Computed values

We ran DFT (LDA) on the (100) surface of Co2NiSi6 (Immm) (5.7 Å film) and found that its electronic density of states near the Fermi level (within about 0.2 eV) is 0.507 states/eV per atom.

We ran DFT (PBEsol) on WC-type NbN (11-20) (P-6m2, #187) (4.4 Å thick film) and found that its electronic density of states near the Fermi level (within about 0.2 eV) is 0.904 states/eV per atom.

When a film with its surfaces parallel to the (110) planes of MnZnS2 (manganese zinc sulfide) (~7 Å slab cut parallel to {100} of the cubic parent structure, with Mg occupying the outermost Mn sites) is calculated with DFT (LDA), the electronic density of states near the Fermi level (within about 0.2 eV) is 0.167 states/eV per atom and the maximum atom-resolved spin moment is 3.856 Bohr magnetons.

When a film with its surfaces parallel to the (001) planes of WNbSi4 (tungsten niobium silicide) (~12 Å thick, outermost Si replaced by As) is calculated with SCAN, the electronic density of states near the Fermi level (within about 0.2 eV) is 0.425 states/eV per atom.

We ran DFT (PBEsol) on the (11-20) surface plane of MoP (molybdenum phosphide) (P-6m2, #187) (4.8 Å thick film) (remark: doubtful) and found that its electronic density of states near the Fermi level (within about 0.2 eV) is 0.401 states/eV per atom.

We ran DFT (PBEsol) on δ1-MoN (11-20) (7.2 Å thick film) and found that its electronic density of states near the Fermi level (within about 0.2 eV) is 0.673 states/eV per atom.

We ran RPBE on Co (111) (Fm-3m, #225) (10.0 Å thick film) (remark: doubtful) and found that its electronic density of states near the Fermi level (within about 0.2 eV) is 2.507 states/eV per atom.

When the (010) surface of TiW7 (Cmmm) (11.2 Å film) is calculated with DFT (PBEsol), the electronic density of states near the Fermi level (within about 0.2 eV) is 0.786 states/eV per atom.